Calculated properties

hexagonal NbSi2(10-10)/tetragonal K2PtCl4(111) stack / r2SCAN+rVV10 / minimum distance across the interface d_min: 2.28 Å / interface dipole Δ: -0.606 eV
trigonal BaMg2P2(0001)/trigonal AgScSe2(10-10) stack / r2SCAN+rVV10 / work of separation W_sep: 0.858 J/m^2 / minimum distance across the interface d_min: 2.45 Å
Fm-3m TmN(100) on Pna21 CdP2(100) / r2SCAN+rVV10 with HSE06 band edges (remark: 4f levels left out) / VBM of the film relative to the substrate: 0.108 eV / CBM of the film relative to the substrate: -1.07 eV
BeZnGe2As4 in I-42m, tetragonal / r²SCAN / bulk modulus K: 74 GPa
Ca3AsBr3 in Pm-3m, cubic / an estimate of the branch point (r2SCAN) / charge neutrality level (CNL) measured from the top of the valence band: 0.47 eV
junction between Al0.4375In0.5625P and GaAs, coherently strained to (001)-oriented Al0.0625Ga0.9375As / HSE06 + SOC / CBM of the second layer relative to the first layer: -0.218 eV / VBM of the first layer relative to the second layer: -0.683 eV / calculated E_g(first layer): 2.20 eV / calculated E_g(second layer): 1.30 eV
Fm-3m Pt(111) on P63/mmc Na3As(0001) / r2SCAN+rVV10 with HSE06 band edges (remark: this method failed a lab check: a barrier's change between two metals on one substrate) / E_c − E_F at the interface: -0.231 eV / E_F − E_v at the interface: 0.948 eV
MgS/ZnSe0.625Te0.375 on GaAs(001) / HSE06 + SOC / CBM of the second layer relative to the first layer: -0.294 eV / VBM of the first layer relative to the second layer: -2.36 eV / calculated E_g(first layer): 4.53 eV / calculated E_g(second layer): 1.88 eV
orthorhombic CoB(110)/hexagonal Pr(0001) stack / r2SCAN+rVV10 / work of separation W_sep: 3.98 J/m^2 / minimum distance across the interface d_min: 2.70 Å / work function of the film minus that of the substrate: 1.94 eV
GaTe/PtTe2 heterobilayer / HSE06 with r2SCAN's spin-orbit shift / calculated E_g(bottom layer): 0.646 eV / calculated E_g(top layer): 2.11 eV
tetragonal AgLaOS(001)/trigonal La2O3(0001) heterointerface / r2SCAN+rVV10 with HSE06 band edges / VBM of the film relative to the substrate: 2.27 eV / CBM of the film relative to the substrate: -0.613 eV
TiTe2 contact to monolayer PdSe2 / r2SCAN+rVV10 / work of adhesion W_adh for rigid separation: 0.277 J/m^2 / height of the monolayer above the substrate surface: 3.30 Å / contact work function: 5.01 eV / vacuum level with the sheet relative to that without it: 0.0124 eV
I-42m Cu2ZnGeS4(001) on Pna21 ZnGeN2(010) / r2SCAN+rVV10 with HSE06 band edges / VBM of the film relative to the substrate: 0.714 eV / CBM of the film relative to the substrate: -0.889 eV
Nb solute in Cu at 750 K / r²SCAN / grain boundary segregation free energy: -0.681 eV / segregation energy at the most favorable site: -0.826 eV / volume misfit of the solute atom: 8.15 Å³
Fe4Si in I4/m, tetragonal / r²SCAN / calculated bandgap energy: 0.00 eV
cubic MgAg(100)/orthorhombic Fe3Al2Si4(021) stack / r2SCAN+rVV10 / work of separation W_sep: 2.29 J/m^2 / minimum distance across the interface d_min: 2.50 Å / work function of the film minus that of the substrate: -0.147 eV
orthorhombic Pt3Ge2(100)/SiO2(100) (P4_12_12) stack / r2SCAN+rVV10 / minimum distance across the interface d_min: 1.84 Å
hexagonal Mg(0001) on rhombohedral RbLuO2(10-14) / r2SCAN+rVV10 with HSE06 band edges (remark: this method failed a lab check: a barrier's change between two metals on one substrate) / E_c − E_F at the interface: 1.83 eV / E_F − E_v at the interface: 3.34 eV
InOBr on ZrNBr / r2SCAN+rVV10 / interlayer adhesion energy: 11.1 meV/Å² / vdW gap width: 3.43 Å / interface dipole Δ: 0.00314 eV
orthorhombic Ta3S2(010)/body-centered cubic Mo(110) stack / r2SCAN+rVV10 / work of separation W_sep: 2.00 J/m^2 / minimum distance across the interface d_min: 2.34 Å / work function of the film minus that of the substrate: 0.229 eV
Fm-3m Pd(111) on P63mc CdSe(10-10) / r2SCAN+rVV10 with HSE06 band edges (remark: this method failed a lab check: a barrier's change between two metals on one substrate) / E_c − E_F at the interface: 0.357 eV / E_F − E_v at the interface: 1.10 eV [expt.: Pd on CdSe: Schottky barrier for electrons 0.42 eV (n-type)]
tetragonal Nb5Te4(110)/body-centered cubic W(100) stack / r2SCAN+rVV10 / work of separation W_sep: 2.48 J/m^2 / minimum distance across the interface d_min: 2.58 Å / work function of the film minus that of the substrate: -0.207 eV
face-centered cubic Rh(111)/cubic Rb2TeCl6(111) stack / r2SCAN+rVV10 (remark: this method failed a lab check: work of separation) / work of separation W_sep: 0.829 J/m^2
amorphous Zr0.6Be0.4O1.6 on 4H-SiC / r2SCAN with hybrid band edges (remark: a learned potential made the glass; this method failed a lab check: barrier for electrons) / CBM of the insulator relative to the semiconductor: 0.545 eV